LAK on r²SCAN geometries run on heavily Sb-doped Si3Ge (P-4m2) with 6.25% substitution on the Ge sublattice (7.5×10²⁰ cm⁻³), long-range-ordered alloy, regularly spaced neutral dopants, constrained to the pristine r2SCAN cell, no SO coupling (remark: not checked against measurements; the sampled k-points may miss some valleys) finished: Fermi level above the conduction band edge (undoped host with as many electrons in jellium) = 0.359 eV
HSE06 on r²SCAN geometries run on bulk GaAs (F-43m) in which 3.7% of the gallium sites are occupied by germanium (impurity density 8.1×10²⁰ cm⁻³), periodic charge-neutral doping, pristine r2SCAN lattice constants, SOC not included (remark: not checked against measurements) finished: Fermi level above the conduction band edge (undoped host with as many electrons in jellium) = 0.777 eV
LAK on r²SCAN geometries run on P-4m2 phase of Si3Ge in which bismuth substitutes for 4.17% of the silicon atoms (1.5×10²¹ dopants per cm³), ordered alloy, periodic array of neutral dopants, site beside 2 Si and 2 Ge, at the undoped r2SCAN lattice, site symmetry mm2, no spin-orbit coupling (remark: not checked against measurements; another form is close in energy, and other methods may prefer it; the sampled k-points may miss some valleys) finished: Fermi level above the conduction band edge = 0.404 eV
LAK on r²SCAN geometries run on hexagonal SiC (4H, P6₃mc) with 1.0×10²¹ As atoms/cm³ occupying 2.08% of the C positions, charge-neutral periodic doping, hexagonal site bonded to 4 silicon atoms, cell fixed to the undoped r2SCAN lattice, dopant site symmetry 3m, no spin-orbit interaction (remark: not checked against measurements; another form is close in energy, and other methods may prefer it) finished: Fermi level above the conduction band edge (undoped host with as many electrons in jellium) = 0.326 eV
HSE06 on r²SCAN geometries run on 4H-SiC (P63mc) with Sb on 2.78% of the C sites (1.3×10²¹ cm⁻³), periodic array of neutral dopants, site beside 4 Si (hexagonal), at the undoped r2SCAN lattice, site symmetry 3m, no spin-orbit coupling (remark: not checked against measurements; another form is close in energy, and other methods may prefer it) finished: Fermi level above the conduction band edge (undoped host with as many electrons in rigid bands) = 0.377 eV, density of states at the Fermi level (undoped host with as many electrons in rigid bands) = 7.6e+21 per eV per cm³
TASK on r²SCAN geometries run on bulk InAs (F-43m) in which 3.7% of the arsenic sites are occupied by tellurium (impurity density 6.6×10²⁰ cm⁻³), neutral dopants in a periodic supercell, lattice constants fixed at the undoped r2SCAN+rVV10 values, without SOC (remark: not checked against measurements) finished: Fermi level above the conduction band edge (undoped host with as many electrons in rigid bands) = 1.285 eV, density of states at the Fermi level (undoped host with as many electrons in rigid bands) = 3.5e+21 per eV per cm³
TASK on r²SCAN geometries run on ZnO (P63mc) with Zr on 6.25% of the Zn sites (2.6×10²¹ cm⁻³), periodic array of neutral dopants, at the undoped r2SCAN lattice, no spin-orbit coupling (remark: not checked against measurements) finished: Fermi level above the conduction band edge (undoped host with as many electrons in rigid bands) = 2.375 eV, density of states at the Fermi level (undoped host with as many electrons in rigid bands) = 4.8e+21 per eV per cm³
HSE06 on r²SCAN geometries run on GaN (space group P63mc) with 2.08% Sn occupancy of the Ga sites (9.2×10²⁰ Sn atoms per cm³), periodic charge-neutral doping, pristine r2SCAN lattice constants, SOC not included (remark: not checked against measurements) finished: Fermi level above the conduction band edge = 1.109 eV
r2SCAN run on hexagonal SiC (4H, P6₃mc) with 1.3×10²¹ Sb atoms/cm³ occupying 2.78% of the Si positions, neutral dopant in a periodic supercell, quasi-cubic site with 4 C neighbors, undoped r2SCAN lattice parameters, 3m site symmetry, without SOC (remark: not checked against measurements; another form is close in energy, and other methods may prefer it) finished: Fermi level above the conduction band edge = 0.379 eV
LAK on r²SCAN geometries run on bulk SiGe (F-43m) in which 3.7% of the germanium sites are occupied by phosphorus (impurity density 8.7×10²⁰ cm⁻³), long-range-ordered alloy, regularly spaced neutral dopants, constrained to the pristine r2SCAN cell, no SO coupling (remark: not checked against measurements) finished: Fermi level above the conduction band edge (undoped host with as many electrons in rigid bands) = 0.252 eV, density of states at the Fermi level (undoped host with as many electrons in rigid bands) = 5.5e+21 per eV per cm³
HSE06 on r²SCAN geometries run on InGaZnO4 (R3m) with H on 2.78% of the O sites (1.4×10²¹ cm⁻³), crystal with Ga and Zn in separate layers, periodic array of neutral dopants, site beside 1 Ga and 3 Zn, at the undoped r2SCAN lattice, site symmetry m, no spin-orbit coupling (remark: not checked against measurements) finished: Fermi level above the conduction band edge = 1.157 eV
HSE06 on r²SCAN geometries run on zinc-blende SiC (3C, F-43m) with 6.25% Bi substitution on the Si sublattice (3.0×10²¹ dopants/cm³), periodic charge-neutral doping, pristine r2SCAN lattice constants, SOC not included (remark: not checked against measurements) finished: Fermi level above the conduction band edge (undoped host with as many electrons in rigid bands) = 0.983 eV, density of states at the Fermi level (undoped host with as many electrons in rigid bands) = 5.4e+21 per eV per cm³
LAK on r²SCAN geometries run on Se-doped GaAs (F-43m, 6.25% of As sites substituted, 1.4×10²¹ cm⁻³), periodic charge-neutral doping, pristine r2SCAN lattice constants, SOC not included (remark: not checked against measurements; the sampled k-points may miss some valleys) finished: Fermi level above the conduction band edge (undoped host with as many electrons in jellium) = 0.697 eV
LAK on r²SCAN geometries run on InGaZnO4 (R3m) with Si on 6.25% of the Zn sites (7.7×10²⁰ cm⁻³), crystal with Ga and Zn in separate layers, periodic array of neutral dopants, at the undoped r2SCAN lattice, site symmetry m, no spin-orbit coupling (remark: not checked against measurements) finished: Fermi level above the conduction band edge = 1.379 eV
HSE06 on r²SCAN geometries run on ZnO (space group P63mc) with 2.08% Ga occupancy of the Zn sites (8.8×10²⁰ Ga atoms per cm³), periodic charge-neutral doping, pristine r2SCAN lattice constants, SOC not included (remark: not checked against measurements) finished: Fermi level above the conduction band edge = 1.034 eV